First-principles data

Ru2 Ta1 Zr1 (Fm3̄m); GGA-PBEsol (remark: without LO-TO splitting); maximum zone-center phonon frequency (no LO-TO splitting) 211 cm-1
Mo2AlC (R-3m), on the lattice of Ti2AlC; r²SCAN; D(E) averaged from about 0.2 eV below to about 0.2 eV above E_F 1.099 states/eV per atom; average electron speed at the Fermi level 3.023 10⁵ m/s
Cd1 Cl6 Cs1 Tl1 (P312), (0001) in-plane biaxial strain of +0.75%; r²SCAN; (0001) out-of-plane strain -1.019 %
K1 Li2 S4 Sb1 (I4̄2m), strained +1.5% in shear between [110] and [001]; GGA-PBEsol; static dielectric constant ε_0 8.0
Mg4N2BrI (R-3m); TM; volume 16.1 Å³/atom
Mg4TeSe3 (P63mc); GGA-PBEsol; calculated bandgap 2.36 eV
Lu4O (Pm-3m); PET-OMAD-S (machine-learned potential); longitudinal sound velocity v_l (polycrystalline) 3.278 km/s; aggregate shear-wave velocity V_S 1.800 km/s; Debye temperature (elastic) 216.7 K
K2Li4BiSb (Pmm2); HSE06; calculated bandgap 1.09 eV